DFT results

HSE run on indium gallium aluminum sulfide (InGa2AlS6) [C2/c] finished: computed band gap = 2.3 eV
B1WC run on SiGeBi2Te6 [P31m] (remark: doubtful: it includes the strain energy of another functional's geometry) finished: energy of mixing from SiBiTe3 and GeBiTe3 in the P-31m structure = -0.179 meV/atom
LDA run on intermetallic LaRhPdGa2 [P4/nmm], neutral Pd_Rh defect, supercell size: 30 atoms, reference: pure elements (remark: doubtful: it includes the strain energy of another functional's geometry) finished: formation energy = 0.0 eV
r²SCAN run on U2O2Te(101) surface [I4/mmm], slab thickness = 3.7 Å (remark: doubtful: so small a gap may close between the k-points) finished: computed band gap = 0.1 eV
HSE run on CaNiAsN [P4/nmm], (100) surface, 5.5 Å film (remark: doubtful: it includes the strain energy of another functional's geometry) finished: surface energy = 1.1 J/m²
Stillinger-Weber (force field) run on cadmium mercury zinc telluride (CdHg2Zn2Te5) [I-4m2] finished: elastic constant C44 = 18.98 GPa, Poisson's ratio (Hill average) = 0.334, longitudinal speed of sound in a polycrystal = 3.209 km/s, transverse speed of sound in a polycrystal = 1.604 km/s, elastic Debye temperature = 169.6 K
GGA-PBEsol run on GeTe2, (001)-oriented film, around 12 angstroms thick, outermost tellurium swapped out for sulfur finished: ionization potential = 5.2 eV
GGA-PBEsol run on In2S3 [Imm2], (110) surface, 11.2 Å film finished: ionization potential = 6.4 eV
r2SCAN+SOC run on Hf2Zr2O [P4/mmm], neutral Hf vacancy (12-fold site), 40-atom cell, from the pure elements finished: formation energy = 2.8 eV
HSE run on gold antimonide (Au7Sb3) [P-1], neutral V_Au defect (site 1 of 4), 30-atom supercell, Au-rich conditions (remark: doubtful: it includes the strain energy of another functional's geometry) finished: formation energy = -0.1 eV
mBEEF run on In2Al5P4Sb3 [Cm], Sn_In defect (next to 4 P), dopant: Sn, 25% finished: computed gap between filled and empty levels = 0.000 eV
r²SCAN run on Ti3CAs [Cmcm] finished: density of states within about 0.4 eV of the Fermi level = 0.471 states/eV per atom
HSE run on K3MgZn2As3O12 [C2] finished: volume = 18 Å³ per atom
r2SCAN+rVV10 run on intermetallic HfMn [Fd-3m], Ti_Hf defect, sublattice concentration 1/12 (remark: doubtful: the run may have ended in a false, metastable or unconverged electronic or spin state) finished: density of states within about 0.4 eV of the Fermi level = 0.956 states/eV per atom, spin polarisation near the Fermi level = -40.67 %, net spin moment of the cell = 26.21 μB, largest spin moment on one atom = 3.308 μB
GGA-PBEsol run on intermetallic Ta3Mo2 [I4/mmm], neutral V_Mo defect, 25 atoms per supercell finished: density of states within about 0.4 eV of the Fermi level = 0.896 states/eV per atom
HSE run on MgAlGaHfO6 [R3] finished: density = 6.513 g/cm³, mean distance to the nearest neighbour = 1.928 Å, lattice constant a = 5.077 Å, lattice constant c = 13.55 Å, mean distance from Ga to its 6 nearest neighbours = 2.011 Å, mean distance from Al to its 6 nearest neighbours = 1.939 Å
GGA-PBEsol run on intermetallic RuPtNi2Al2(110) surface [P4mm], slab thickness = 7.9 Å finished: surface energy = 2.1 J/m²
BEEF-vdW run on boron carbide (B13C2), Br_B defect (next to 2 C), sublattice concentration 1/26 (remark: doubtful: it includes the strain energy of another functional's geometry) finished: substitution energy = 5.5 eV
LDA run on sodium lead manganese bromide (Na2PbMnBr6) [R3], I_Br defect (site 1 of 2), sublattice concentration 1/18 finished: net spin moment of the cell = 15 μB, largest spin moment on one atom = 4.772 μB
HSE12 run on fluorite-type VH2, Mo_V defect, sublattice concentration 1/16 finished: density of states within about 0.4 eV of the Fermi level = 0.365 states/eV per atom
AM05 run on SrCa4Mg, (110) film, about 8 Å thick (on the ordered crystal's own axes) finished: density of states within about 0.2 eV of the Fermi level = 1.210 states/eV per atom
HSE12s run on MgB2F8 [C2/m], two-dimensional structure, 1 layer thick finished: ionization potential = 13.1 eV
r²SCAN run on yttrium cobalt germanide (Y2Co3Ge) [R-3m], neutral Co_Y defect, 24 atoms per supercell finished: spin polarisation near the Fermi level = -25.40 %, net spin moment of the cell = 12.26 μB, largest spin moment on one atom = 1.760 μB
GGA-PBEsol run on α-quartz SiO2 [P3221] finished: computed widest gap near the Fermi level = 5.696 eV, computed gap between filled and empty levels = 5.696 eV [observed: band gap = 8.9 eV (hexagonal, direct)]
OFR2 run on intermetallic Mo3Rh5 [Amm2], neutral V_Rh defect (site 1 of 3), 32-atom supercell, Mo-rich conditions (remark: doubtful: it includes the strain energy of another functional's geometry) finished: formation energy = 2.4 eV
MACE-MPA-0 (machine-learned potential) run on manganese iron boride (Mn2FeB2) [P4/mbm], (101) facet, slab thickness = 5.1 Å finished: surface energy = 3.1 J/m²
GGA-PBEsol run on ScIn2CrO6 [R3] finished: bulk modulus = 182 GPa
rVV10 run on silver gold sulfide (AgAuS) [P21/m] finished: computed widest gap near the Fermi level = 0.552 eV, computed gap between filled and empty levels = 0.552 eV
GGA-PBEsol run on ReB2-type RuB2(10-10) surface, slab thickness = 10.0 Å finished: density of states within about 0.2 eV of the Fermi level = 0.358 states/eV per atom
r²SCAN run on wolframite-type ScNbO4, S_O defect (next to 1 Nb and 2 Sc), sublattice concentration 1/16 finished: substitution energy = 4.4 eV
HSE run on Mo2GaC [R3m], (11-20) surface, 6.0 Å film finished: computed band gap = 0.0 eV [observed: bulk Mo2GaC (MAX phase): band gap = 0 eV (a metal, no gap)]
HSE run on In2Ga3As3Sb2 [Cm], (010) surface, 6.4 Å film finished: computed smallest direct gap = 1.153 eV